Q: What does optB86b-vdW give for a parallel bilayer of SnS2 on H-MoTe2 in AbA CaB stacking (site letters run upward, cations lowercase and anions uppercase, layers constrained to equal in-plane lattice constants) (remark: not checked against measurements; rough, as the gap is nearly or fully closed; sensitive to the choice of valence shells)?
A: The E_rel (reference: AbA BcA stacking) is 32.05 meV per unit cell and the vertical separation between the closest atomic planes of neighboring layers is 3.275 Å.

Q: What does HSE06-D3(BJ) on r2SCAN+rVV10 geometries give for a parallel bilayer of CdI2-type ZnCl2 on H-MoTe2 in AbA CaB stacking (sites lettered from the bottom, anions in capitals, strained to a common lattice) (remark: not checked against measurements; sensitive to the layer spacing, which this method didn't relax)?
A: The E_rel (reference: AbA BcA stacking) is 12.28 meV per unit cell.

Task: estimate the optB86b-vdW result for a parallel bilayer of ZrS2 on H-MoTe2 in AbA CaB stacking (site letters run upward, cations lowercase and anions uppercase, layers constrained to equal in-plane lattice constants) (remark: not checked against measurements; rough, as the gap is nearly or fully closed; sensitive to the choice of valence shells).
Answer: E_rel (reference: AbA BcA stacking) 34.35 meV per unit cell and vertical separation between the closest atomic planes of neighboring layers 3.282 Å

Q: What does HSE06-D3(BJ) on r2SCAN+rVV10 geometries give for a bilayer of PtSSe (S-Pt-Se from the bottom) on H-MoTe2 midway between AbA BcA and AbA CaB stacking (site letters run upward, cations lowercase and anions uppercase, layers constrained to equal in-plane lattice constants) (remark: not checked against measurements; sensitive to the layer spacing, which this method didn't relax)?
A: The E_rel (reference: AbA BcA stacking) is 63.41 meV per unit cell.